Computed values

Ag1 Mg5 (Amm2, No. 38) was studied in DFT-r2SCAN, where its calculated energy gap equals 0.00 eV. N6 Ti5 Zn1 (131) (C2/m, No. 12) was studied in DFT-r2SCAN, where its E_surf equals 1.34 J m-2. Within r2SCAN+rVV10, Bi2 Mg1 O6 Sn1 (101) (P2_1/c, No. 14) is found to have an E_surf of 1.17 J m-2. Within DFT-r2SCAN, Au2 Cs1 In2 (C2/m, No. 12) is found to have a bulk elastic modulus of 22 GPa. Within r2SCAN, quasi-harmonic to first order, Al1 Ba1 La1 O4 (P2_12_12_1, No. 19) is found to have a direction-averaged linear expansion coefficient α_L(300 K) computed with the r2SCAN functional of 10.8 10⁻⁶/K, a mean α_L (r²SCAN, 300–1000 K) of 11.9 10⁻⁶/K, a mode-averaged Grüneisen parameter at 300 K calculated with the r²SCAN functional of 1.63 and an isochoric temperature derivative of pressure at 300 K from r2SCAN of 3.57 MPa/K. Pr9Ga4 (I4/m) was studied in Meep, on r2SCAN, where its dense L/S contrast of the mask equals 93.3 % and its mask-induced best-focus difference between two pitches equals 12.9 nm. TiAlGe (I41/amd) was studied in DFT-r2SCAN, where its ρ equals 5.19 g/cm^3, its formation energy ΔE_cp relative to the most competing phases equals 46 meV per atom, its cohesive energy (E_coh) equals 4.50 eV per atom and its D(E_F) equals 0.39 per eV per atom. Mn1 O4 Te1 (P2/c, No. 13) was studied in r2SCAN+U, where its shear elastic modulus equals 63.9 GPa and its Young's modulus equals 166 GPa.